monoclinic Zn₄Pd₃Mg₂(010) (C2/m, no. 12), 5.9-Å-thick slab / DFT (PBEsol) / workfunction 4.27 eV
Ti3PN (Cmcm), (110) surface, 9.1 Å film / DFT (r2SCAN) / workfunction 3.75 eV